{"formula": "adsorbed CH3NC(CH3)NCH2 on Ru(10-15)", "xc": "rev-vdW-DF2", "shortest bond from adsorbate C to surface Ru [Å]": 2.25, "shortest bond from adsorbate N to surface Ru [Å]": 1.92, "longest C-N bond length within the adsorbate [Å]": 1.47, "C-C bond length within the adsorbate [Å]": 1.50}